First-principles data

Q: What does r2SCAN give for a neutral Sr-on-Pt antisite (4-fold site) in Sr2Pt3AuAs4 (P-4m2) (40-atom cell, from the pure elements)?
A: The defect formation enthalpy ΔH$_{f}$ is -0.5 eV.

Q: What does PBEsol give for a neutral Li vacancy (next to 4 Li and 4 Sb) in Li2PdSb (F-43m) (32-atom cell, from the pure elements)?
A: The defect formation enthalpy ΔH$_{f}$ is 1.0 eV.

Task: estimate the mBEEF result for a neutral oxygen vacancy (site 2 of 2) in SrLaAs$_{2}$O$_{8}$ (I$\bar{4}$, #82) (24-site supercell, all Δμ = 0 relative to the elemental phases) (remark: doubtful: it includes the strain energy of another functional's geometry).
Answer: defect formation enthalpy ΔH$_{f}$ -1.5 eV

Q: What does r2SCAN give for a neutral B interstitial in ScTi2Pt9 (P4/mmm) (24-atom cell, from the pure elements)?
A: The defect formation enthalpy ΔH$_{f}$ is 1.0 eV.

Q: What does vdW-DF-C09 give for a neutral Sn-on-Si antisite in SnSiGe2 (P-4m2) (32-atom cell, from the pure elements) (remark: doubtful: it includes the strain energy of another functional's geometry)?
A: The defect formation enthalpy ΔH$_{f}$ is 0.1 eV.

Task: estimate the HSE06 result for neutral interstitial oxygen in intermetallic Ti$_{6}$NiBi$_{2}$ (P31m, #157) (27-site supercell, all Δμ = 0 relative to the elemental phases) (remark: doubtful: it includes the strain energy of another functional's geometry).
Answer: defect formation enthalpy ΔH$_{f}$ -4.1 eV

Task: estimate the HSE06 result for a neutral germanium vacancy (site 1 of 6) in Ge$_{8}$S$_{3}$Se$_{5}$ (P1, #1) (32-site supercell, all Δμ = 0 relative to the elemental phases) (remark: doubtful: it includes the strain energy of another functional's geometry).
Answer: defect formation enthalpy ΔH$_{f}$ 1.7 eV

Q: What does HSE06 give for a neutral Li interstitial in MgH6Cu3O6Cl2 (P-3m1) (36-atom cell, from the pure elements) (remark: doubtful: it includes the strain energy of another functional's geometry)?
A: The defect formation enthalpy ΔH$_{f}$ is -0.8 eV.

Task: estimate the LDA result for a neutral magnesium antisite on the zirconium site in MgZr$_{3}$N (magnesium zirconium nitride) (Pm$\bar{3}$m, #221) (35-site supercell, all Δμ = 0 relative to the elemental phases) (remark: doubtful: it includes the strain energy of another functional's geometry).
Answer: defect formation enthalpy ΔH$_{f}$ 1.3 eV

Task: estimate the rSCAN result for a neutral germanium vacancy (site 1 of 5) in SnGe$_{5}$Se$_{3}$Te$_{3}$ (Cm, #8) (36-site supercell, all Δμ = 0 relative to the elemental phases) (remark: doubtful: it includes the strain energy of another functional's geometry).
Answer: defect formation enthalpy ΔH$_{f}$ 0.5 eV

Q: What does HSE06 give for a neutral zirconium vacancy (site 1 of 3) in Zr$_{5}$Ge$_{3}$ (zirconium germanide) (Fmmm, #69) (supercell of 32 atoms, under germanium-rich conditions) (remark: doubtful: it includes the strain energy of another functional's geometry)?
A: The defect formation enthalpy ΔH$_{f}$ is 1.0 eV.

Task: estimate the PBEsol result for a neutral nitrogen vacancy (site 2 of 2) in Zr$_{3}$N$_{2}$ (zirconium nitride) (R3m, #160) (supercell of 35 atoms, under nitrogen-rich conditions).
Answer: defect formation enthalpy ΔH$_{f}$ 3.2 eV

Task: estimate the BEEF-vdW result for a neutral chromium vacancy in intermetallic CrAl$_{2}$ (Cmcm, #63) (supercell of 48 atoms, under chromium-rich conditions) (remark: doubtful: it includes the strain energy of another functional's geometry).
Answer: defect formation enthalpy ΔH$_{f}$ 1.2 eV

Task: estimate the r2SCAN+SOC result for a neutral palladium vacancy (site 5 of 5) in intermetallic Pd$_{14}$AuBi (P4/mmm, #123) (32-site supercell, all Δμ = 0 relative to the elemental phases) (remark: doubtful: it includes the strain energy of another functional's geometry).
Answer: defect formation enthalpy ΔH$_{f}$ 1.0 eV

Q: What does rev-vdW-DF2 give for a neutral H interstitial in CdHg5Te6 (P1) (24-atom cell, from the pure elements) (remark: doubtful: it includes the strain energy of another functional's geometry)?
A: The defect formation enthalpy ΔH$_{f}$ is 1.4 eV.

Task: estimate the HSE06 result for a neutral hafnium antisite on the iridium site in intermetallic HfZrMoIr (F$\bar{4}$3m, #216) (32-site supercell, all Δμ = 0 relative to the elemental phases) (remark: doubtful: it includes the strain energy of another functional's geometry).
Answer: defect formation enthalpy ΔH$_{f}$ 2.5 eV

Q: What does vdW-DF-C09 give for a neutral silver vacancy (3-fold site) in Ag$_{3}$PtF$_{7}$ (silver platinum fluoride) (Cm, #8) (33-site supercell, all Δμ = 0 relative to the elemental phases) (remark: doubtful: it includes the strain energy of another functional's geometry)?
A: The defect formation enthalpy ΔH$_{f}$ is 1.2 eV.

Q: What does r2SCAN-L give for a neutral tellurium vacancy (site 3 of 5) in Zr$_{2}$Pd$_{3}$Te$_{10}$ (zirconium palladium telluride) (P$\bar{1}$, #2) (30-site supercell, all Δμ = 0 relative to the elemental phases) (remark: doubtful: it includes the strain energy of another functional's geometry)?
A: The defect formation enthalpy ΔH$_{f}$ is 0.1 eV.

Q: What does r2SCAN give for a neutral sulfur vacancy (site 2 of 3) in Ba$_{2}$VS$_{4}$ (barium vanadium sulfide) (P2$_{1}$/m, #11) (28-site supercell, all Δμ = 0 relative to the elemental phases)?
A: The defect formation enthalpy ΔH$_{f}$ is 3.5 eV.

Q: What does HSE06 give for a neutral native tellurium interstitial in CsCl-type barium monotelluride (supercell of 32 atoms, under barium-rich conditions) (remark: doubtful: it includes the strain energy of another functional's geometry)?
A: The defect formation enthalpy ΔH$_{f}$ is 4.5 eV.

Task: estimate the MACE-MPA-0 (machine-learned potential) result for a neutral sodium vacancy (site 2 of 2) in Na$_{2}$MnSnSe$_{4}$ (sodium manganese tin selenide) (I$\bar{4}$, #82) (32-site supercell, all Δμ = 0 relative to the elemental phases).
Answer: defect formation enthalpy ΔH$_{f}$ 2.1 eV

Q: What does HSE06 give for a neutral hafnium vacancy in intermetallic HfPtNi$_{4}$ (F$\bar{4}$3m, #216) (24-site supercell, all Δμ = 0 relative to the elemental phases) (remark: doubtful: it includes the strain energy of another functional's geometry)?
A: The defect formation enthalpy ΔH$_{f}$ is 6.5 eV.

Q: What does HSE06 give for a neutral iron vacancy in intermetallic FeAl$_{5}$ (I4/mcm, #140) (supercell of 24 atoms, under aluminum-rich conditions) (remark: doubtful: it includes the strain energy of another functional's geometry)?
A: The defect formation enthalpy ΔH$_{f}$ is 0.9 eV.

Q: What does HSE06 give for neutral interstitial fluorine in Sn$_{6}$GeSi$_{5}$ (Pm, #6) (24-site supercell, all Δμ = 0 relative to the elemental phases) (remark: doubtful: it includes the strain energy of another functional's geometry)?
A: The defect formation enthalpy ΔH$_{f}$ is -1.8 eV.